DFT results

[r2SCAN+rVV10] CsTe3ThTl (P2_1/m): Th–Te nearest-neighbor distance = 3.02 Å, Tl–Te nearest-neighbor distance = 3.14 Å, Cs–Te nearest-neighbor distance = 3.80 Å